Calculated properties

## dreyerite (bismuth vanadium tetraoxide), (110)-oriented surface, 10.3 Å film
r2SCAN meta-GGA results
electron affinity: 5.1 eV

## wurtzite InN (P63mc), (10-10) surface, 9.3 Å film
DFT (PBEsol) results
electron affinity: 4.9 eV
measured: InN (P63mc): electron affinity = 5.8 eV (approximate)